## a shorted capacitor of polar (Pca21) ZrO2 (001) between Ru(0001) electrodes, 8 cation planes thick, hcp Ru strained to fit the film, abrupt single-domain model, polarization counted from cubic fluorite, polarized from bottom to top, with one O moved from the film's outermost layer into the electrode at the bottom interface, one per 80 Å², neutral cell, planes counted from the interface that the polarization points away from
r²SCAN+rVV10 results
remark: not checked against measurements; the electrode is strained by up to 5.5%
shift of the local bands in cation layer 7 caused by the defect, measured from the Fermi energy: -0.03 eV
shift of the local bands in cation layer 8 caused by the defect, measured from the Fermi energy: 0.00 eV

## elementary step Si₃H₈* → SiH₃SiH₂SiH₂* + H* on δ-phase Ni₂Si(100) in the b < a < c axis setting (Ni termination) with Cl pre-adsorbed at 5.7 per nm², 1.05 nm² surface supercell
optB88-vdW//rev-vdW-DF2 results
remark: the same calculation in rev-vdW-DF2 missed its lab check on clean surfaces' barriers; an adsorbed state may be short-lived; it may split as it lands
barrier height from the adsorbed reactant to the transition state: 0.32 eV

## O-covered Au(111) at a coverage of 10.3 O atoms/nm², starting from the clean surface, reaction H2O(g) → O(surface) + H2(g), surface unit cell of 0.87 nm²
rev-vdW-DF2//r²SCAN+rVV10 results
remark: r2SCAN+rVV10 missed its lab check; a rebuilt layer, which a real surface needn't reach
mean differential reaction energy over the range from zero to this coverage: 2.25 eV

## 4H-SiC:Tl (P63mc, 1.56% of C sites, [Tl] = 7.6×10²⁰ cm⁻³), dopants: neutral and periodic, site: hexagonal, neighbors: 4 Si, lattice: undoped r2SCAN, site symmetry: 3m, SOC: off
HSE06 on r²SCAN geometries results
remark: not checked against measurements; another form is close in energy, and other methods may prefer it
computed mean energy of the second-lowest majority-spin Tl p level in the gap (above the valence band edge): 1.64 eV
computed bottom of the second-lowest majority-spin Tl p level in the gap (above the valence band edge): 1.59 eV
computed top of the second-lowest majority-spin Tl p level in the gap (above the valence band edge): 1.72 eV
filling of the second-lowest majority-spin Tl p level in the gap: 100 %
share on Tl of the second-lowest majority-spin Tl p level in the gap: 30 %

## non-crystalline In-Zn oxide of metal composition In:Zn = 1:3, O atom (bonded to 1 In and 2 Zn at 1.93 to 2.03 Å), quenched, defect-free, sample ID 5
r²SCAN with semicore states results
remark: such values missed their lab check; a learned potential made the glass; the sign means little, as η is near 1
¹⁷O quadrupolar coupling constant C_Q: -4.83 MHz

## adsorbate-free Co (0001) facet, surface Co atom (bonded to H and 9 Co, and to Si of the adsorbate; 0.1 Å above the adsorbate-free surface's top heavy atom) beside the adsorbed product of the step SiH2Cl* → SiH2* + Cl* (earlier: SiH2Cl2 dissociates at its bond to Cl), surface coverage 1.19 nm⁻²
r²SCAN on r²SCAN+rVV10 geometries results
remark: the product may have lower forms
initial-state Bader charge of Co (no core hole): -0.04 e
final-state Bader charge of Co, including the core-hole charge: -0.11 e
on-site spin magnetic moment μs of Co (ground state, no core hole): 1.54 μ_B
Co atomic spin moment (core-hole state): 0.37 μ_B

## h-BN (space group P63/mmc), C on B's site next to Mg on B's site, at the measured lattice, charge -1, spin 1/2, about C1 symmetry, nucleus: C with 3 N at 1.33 to 1.43 Å, part of the defect and with the most spin
PBEsol on HSE06 geometries results
remark: this charge is never the stable one
carbon-13 contact hyperfine coupling: 48.2 MHz
dipolar part of the ¹³C hyperfine interaction, (A∥ − A_iso)/2: 41.5 MHz
N↑ − N↓ in the atom's Voronoi cell: 0.336 electrons

## cubic zinc selenide, Zn vacancy, total magnetic moment 1 μB for q = +1 and 0 μB for q = 0
r²SCAN results
remark: the same atoms are lower as another defect; the spin is unsure; one charge would lose its carrier to a band; depends on the cell's size; such values missed their lab check
relaxation energy in charge state +1, from the equilibrium geometry of charge state 0: 0.09 eV
SHR in charge state +1, from the geometry of charge state 0: 4.7
energy of the effective phonon mode at charge +1, 1D configuration coordinate for the +1/0 transition: 11 meV
relaxation energy in charge state 0, from the equilibrium geometry of charge state +1: 0.11 eV
SHR in charge state 0, from the geometry of charge state +1: 5.4
energy of the effective phonon mode at charge 0, 1D configuration coordinate for the +1/0 transition: 14 meV

## amorphous In-Ga-Zn oxide (In:Ga:Zn = 5:1:6), O atom (of a hydroxyl; neighbours Zn at 2.01 Å (which has 4 O), In at 2.21 Å (6 O), In at 2.22 Å (6 O); H at 0.984 Å; 0.98 Å from the defect) at interstitial H (charge +1; as a hydroxyl; nearest metals Zn at 2.4 Å, Ga at 2.5 Å, In at 2.7 Å, In at 2.7 Å and In at 3.0 Å), 1 eV broadening, energy scale calibrated to ZnO's measured peak
r²SCAN with a full core hole results
remark: not checked against measurements; a learned potential made the glass; includes a lasting rearrangement of the glass
absorption cross-section at the only O K-edge peak: 1.45 Mb

## OH-terminated amorphous SiO₂ (4.1 OH nm⁻²), band of the rock of CH3 bonded to N (the lower in wavenumber of 2 such; one mode per cell) at the reacting site after the step (O)2Hf(NEtMe)2* + H2O → (O)2Hf(NEtMe)(OH)* + HNEtMe (earlier: Hf(NEtMe)4 binds at O-H and loses NEtMe as HNEtMe, then the grafted group loses NEtMe as HNEtMe to another O-H), 1.5 nm² supercell
PBEsol results
remark: not checked against measurements; one small patch, and a learned potential made the glass; the product may have lower forms
integrated IR absorption intensity per cell, polarised along the surface normal: 1.9 km/mol

## oxygen vacancy near the Si₄O₅N₂/Si(001) interface, 1.9 Å into the amorphous Si4O5N2 from interface 1, total charge 0, reaction: Si-Si + HF → Si-F + H-Si
r²SCAN results
remark: one path at one site in one model; only H's modes are counted; not checked against measurements
ZPE correction to the forward barrier (H): -0.103 eV
zero-point energy contribution to the forward reaction barrier for deuterium: -0.073 eV
change in reverse barrier height due to zero-point energy, H case: -0.113 eV
ZPVE correction to the reverse reaction barrier with D: -0.080 eV
change in reaction energy due to zero-point energy, for hydrogen: 0.010 eV
ZPE correction to ΔE_rxn with D in place of H: 0.007 eV

## Ti(0001) surface, no adsorbates or surface termination groups, reaction NH3 → NH2* + H* (dissociative adsorption), surface cell area 1.19 nm²
rev-vdW-DF2//r²SCAN+rVV10 results
remark: r2SCAN+rVV10 missed its lab check on barriers; its electronic state is in doubt; r2SCAN+rVV10's magnetism here may be an artefact
barrier height referenced to the adsorbed state: 0.44 eV
apparent barrier referenced to separated reactants: -0.71 eV
ΔE‡_rev: 1.79 eV

## reaction Ni(acac)2* → Ni(acac)* + acac* on Ni/Si-terminated NiSi(111) precovered with 2.6 Si per nm², 1.54 nm² cell, acac: acetylacetonate
RPBE//rev-vdW-DF2 results
remark: DFT didn't follow the whole path; the top lies below the separated reactants or products
transition-state level on the energy profile, with the gas-phase reactant as zero: 0.52 eV

## amorphous Al₂O₃ surface at a coverage of 7.2 F atoms per nm², Cl atom (bonded to Cl, and to Al of the surface) of intact adsorbed Cl2, surface coverage 0.90 nm⁻²
PBEsol ΔSCF on r²SCAN+rVV10 geometries results
remark: not checked against measurements; one small patch, and a learned potential made the glass; the surface is metastable, as it has a lower form; less sure, as electrons probably drifted into a level that the hole pulls down
chemical shift ΔEb of the chlorine 2p3/2 binding energy relative to chlorine bonded to chlorine in Cl₂ vapour: -0.22 eV

## galena (lead sulfide), Pt substitutional on Pb
HSE06 results
remark: spin-orbit coupling matters here, and is left out; less sure for a partly filled d or f shell; this method missed its lab check
(2-/0) level relative to the valence band maximum: 0.39 eV
(2-/0) level's depth below the conduction band minimum: 0.41 eV

## amorphous SiOCN with 11 at.% H (Si₄₀O₄₀N₁₈C₁₀H₁₄ model), reaction Si-N + HBr → Si-Br + H-N of one molecule with one Si-N bond, at one 1.74 Å bond picked as typical, with the attacked Si bonded to 3 O and 1 N, and the leaving N to 1 H and 2 Si at angles of 107° and 139° to the bond, with the molecule beside it, before it reacts
r²SCAN+rVV10 results
remark: the glass is a bond-switching model
Si–N distance for the scissile bond (attacked to departing atom): 1.74 Å
Si(attacked)–Br(molecule) distance: 4.02 Å
Br(molecule)–H(transferred) distance: 1.45 Å
interatomic distance between the departing N and the migrating H: 4.18 Å

## calcium and zirconium co-doped AlN, hexagonal BN-like polymorph with planarity enforced, 16.7% and 16.7% of cation sites respectively, on a wurtzite-phase (0001) template at +3% epitaxial strain, single quasirandom Al₃₂Ca₈Zr₈N₄₈ supercell
r²SCAN+rVV10 results
remark: not checked against measurements
energy relative to the wurtzite film: 150.8 meV per formula unit

## tetragonal barium titanate, Ag interstitial defect
r²SCAN results
remark: the perfect host is probably unstable at 0 K; the spin is unsure; a lower state may be missing
number of unpaired electrons in the +3 charge state: 0.0
number of unpaired electrons in the +2 charge state: 1
number of unpaired electrons in the +1 charge state: 0.0
local magnetic moment on the Ag atom in charge state +2, within its PAW sphere: 0.35 μ_B

## reaction Rh(CH3C(O)CHC(CH2)O)(cod)* → Rh(cod)* + CH3C(O)CHC(CH2)O* on Rh(100), cod: 1,5-cyclooctadiene
harmonic transition-state theory on r²SCAN+rVV10//rev-vdW-DF2 results
remark: the same calculation in rev-vdW-DF2 missed its lab check on barriers; a bond is so stretched that an adsorbate may be little more than its pieces; the saddle has no imaginary mode on a rigid slab; the barrier may be too low, as DFT didn't follow the whole path
decadic logarithm of the forward rate coefficient in s⁻¹ at 200 °C: 8.3
decadic logarithm of the forward rate coefficient in s⁻¹ at 300 °C: 9.0
decadic logarithm of the forward rate coefficient in s⁻¹ at 400 °C: 9.6

## 2H-tungsten diselenide, Se vacancy neighboring a N substitutional on Se, 2H polytype, at the measured lattice, charge 0, C1 but nearly C3v symmetry, local vibrational mode: the 2nd highest of 3
HSE06 results
harmonic vibrational frequency: 711 cm-1

## amorphous SiOₓ with x = 1.75 (modelled as Si40O70), reaction Si-Si + HBr → Si-Br + H-Si of one molecule with one Si-Si bond, at one 2.38 Å bond picked as typical, with the attacked Si bonded to 3 O and 1 Si, and the leaving Si to 3 O and 1 Si at angles of 107°, 108° and 118° to the bond
transition-state theory on r²SCAN+rVV10 results
remark: not checked against measurements; the glass is a bond-switching model; other bonds change too; no tunnelling or back reaction
common logarithm of the preexponential factor A in s⁻¹ (T = 25 °C, zero-point contribution included): 12.9
log10(k/s⁻¹) at 400 °C, with the molecule already next to the bond: 2.3
reaction rate per bond at 400 °C in equilibrium with a gas reservoir at 1 bar (log10 of the value in s⁻¹): -6.3
common logarithm of the preexponential factor A in s⁻¹ (T = 400 °C, zero-point contribution included): 12.7
log10(k/s⁻¹) at 900 °C, with the molecule already next to the bond: 6.7
reaction rate per bond at 900 °C in equilibrium with a gas reservoir at 1 bar (log10 of the value in s⁻¹): -1.3

## gas-phase ligand metathesis Rh(hfac)(CO)₂ + AlH(CH₃)₂ → RhH(CO)₂ + Al(hfac)(CH₃)₂, hfac: hexafluoroacetylacetonate
transition-state theory with Eckart tunneling on PW6B95-D3(BJ)//ωB97X-D3(BJ) results
remark: not checked against measurements; overstated, as the saddle lies below the reactants
log₁₀ of the rate coefficient in cm³ molecule⁻¹ s⁻¹ at 100 °C in the high-pressure limit: -11.8
log₁₀ of the rate coefficient in cm³ molecule⁻¹ s⁻¹ at 200 °C in the high-pressure limit: -12.5
log₁₀ of the rate coefficient in cm³ molecule⁻¹ s⁻¹ at 300 °C in the high-pressure limit: -13.0
log₁₀ of the rate coefficient in cm³ molecule⁻¹ s⁻¹ at 400 °C in the high-pressure limit: -13.3

## amorphous indium gallium zinc oxide with an atomic ratio of In:Ga:Zn = 1:1:4, O atom (bonded to 1 Ga and 2 Zn at 1.85 to 1.91 Å), quenched, defect-free, sample ID 6
r²SCAN with semicore states results
remark: such values missed their lab check; a learned potential made the glass
¹⁷O quadrupolar coupling constant C_Q: 4.77 MHz

## gaseous Mg(OH)(hfac), name: (hexafluoroacetylacetonato)(hydroxo)magnesium
G0W0@ωB97X-D3(BJ)//ωB97X-D3(BJ) results
remark: not checked against measurements
IE of occupied level 8, numbered from the top with degenerate levels merged: 15.8 eV
IE of occupied level 9, numbered from the top with degenerate levels merged: 16.0 eV
IE of occupied level 10, numbered from the top with degenerate levels merged: 16.4 eV
IE of occupied level 11, numbered from the top with degenerate levels merged: 16.4 eV
IE of occupied level 12, numbered from the top with degenerate levels merged: 17.2 eV
IE of occupied level 13, numbered from the top with degenerate levels merged: 17.3 eV

## the reaction Ti(C6H6)2* → Ti(cyclo[CCHCHCHCHCH])(C6H6)* + H* on Si-terminated C54-TiSi2(111) precovered with 13.2 H per nm², 1.82 nm² cell
RPBE//rev-vdW-DF2 results
remark: the surface itself rearranges; the layer rearranges into a lower form than its reference; the layer has a lower arrangement that the search missed; counts from the reactant's rearranged layer; the search may have missed a lower arrangement of the layer; may include a further rebuilding of the surface; the reactant is unbound in this method, so this means little
barrier height from the adsorbed reactant to the transition state: 1.30 eV

## silicon (Si) (space group #227), ordered alloy with selenium at a site fraction x = 1/16 on the silicon sublattice, charge-neutral Si₁₅Se cell with R3m symmetry
PBEsol results
remark: a metastable form, as the cell has a lower one with no load
average lattice constant a (per host unit cell): 5.445 Å
average cell angle ⟨α⟩ in the parent-cell basis: 89.41 degrees
mean host-cell angle β: 89.41 degrees
mean cell angle γ of the host's cell: 89.41 degrees

## H:Ge(100)-(2×1) with one Ge–H bond per dimer atom, ordered monolayer of the alkene C8H7F9 (Ge-H* + R-CH=CH2 → Ge-CH2CH2R*, R = 1H,1H,2H,2H-perfluorohexyl), 3.13 molecules per square nanometre, with 2 in the computational cell
r²SCAN+rVV10 on rev-vdW-DF2 geometries results
remark: this kind of calculation missed its lab check; such changes were mostly too negative
work function shift relative to the uncoated surface, from the vacuum potential step in the absence of band bending: 0.09 eV

## bixbyite indium oxide, Sn substitutional on In neighboring a N substitutional on O, charge 0, C1 symmetry, local vibrational mode: the only one
r²SCAN results
remark: its lab check passed, but had no case like this
Δω_harm (¹⁴N → ¹⁵N at the defect N): -19.5 cm-1

## an O vacancy holding one H in amorphous In-W oxide (In:W = 5:1), mean over 3 sites with 4 In around the site, Fermi level at the conduction band minimum, against ½O2 and ½H2
HSE06 results
remark: a learned potential made the glass; not checked against measurements; single trapped electrons weren't searched, and may be lower in hybrids
E_form, charge state +1: 3.33 eV

## tetragonal strontium titanate, Sc substitutional on Ti neighboring a Na substitutional on Sr, charge -1, spin 1/2, about C1 symmetry, nucleus: O with 1 Ti at 1.88 Å, 1 Sc at 2.06 Å, 1 Na at 2.70 Å and 2 Sr at 2.70 to 2.87 Å, 2.53 Å from the atom with the most spin
r²SCAN on HSE06 geometries results
remark: this charge is never the stable one; some of the distortion may be the host's own; in a test radical the isotropic part was over 25% off the all-electron value
¹⁷O isotropic hyperfine coupling constant: -27.5 MHz
A_dip(¹⁷O) (A∥ = A_iso + 2A_dip): -24.8 MHz

## vacancy-compensated Zr-doped Al₀.₇₅Sc₀.₂₅N in the layered hexagonal phase, kept flat, with 6.25% Zr and 2.08% vacancies per cation site, on a wurtzite-phase (0001) template at +3% epitaxial strain, single quasirandom Al₃₂Sc₁₂Zr₃N₄₈ supercell
LDA results
remark: the same calculation in HSE06 missed its lab check
computed energy band gap (counting any defect levels): 1.52 eV

## molybdenum (Mo) (space group #229), substitutional Cl-S pair (both on Mo sites), 108-site supercell, 2.84 Å apart on lattice sites 2.73 Å apart, no shared host neighbours
r²SCAN results
closest S-Mo contact: 2.37 Å
off-center displacement of S: 0.47 Å